With PET-OMat-S (machine-learned potential), we obtain for SnAl<sub>4</sub> (space group R-3m, No. 166) a lowest optical phonon at the zone centre (negative if imaginary) of 45.87 cm⁻¹.
With rigid-ion Morse (force field), we obtain for rutile germanium oxide (space group P4<sub>2</sub>/mnm, No. 136) (P = 9 GPa) a lowest optical phonon at the zone centre (negative if imaginary) of 227.8 cm⁻¹.
With PET-OMat-S (machine-learned potential), we obtain for PtPdCo2Si4 (space group Pm) a lowest optical phonon at the zone centre (negative if imaginary) of 101.8 cm⁻¹.
Calculations on In3GaSbP3 (space group R3m) (-1% biaxial strain in the (0001) plane) with LDA yield a lowest optical phonon at the zone centre (negative if imaginary) of 51.48 cm⁻¹.
Calculations on a two-dimensional crystal of molybdenum(IV) sulfide (in-plane ε<sub>xx</sub> = ε<sub>yy</sub> = +4%) with REBO (force field) yield a lowest optical phonon at the zone centre (negative if imaginary) of 277.8 cm⁻¹.
With CHGNet 0.3.0+D3(BJ) (machine-learned potential), we obtain for HfO2 (space group P42/nmc) (-2% biaxial strain in the (110) plane) a lowest optical phonon at the zone centre (negative if imaginary) of -90.42 cm⁻¹.
Calculations on VZr4Ti3Si8 (space group Pm) with MACE-MPA-0 (machine-learned potential) yield a lowest optical phonon at the zone centre (negative if imaginary) of 108.0 cm⁻¹.
With PBEsol, we obtain for alpha-germanium(II) telluride (biaxial ε<sub>∥</sub> = -0.8%, (0001) plane) a lowest optical phonon at the zone centre (negative if imaginary) of 83.80 cm⁻¹.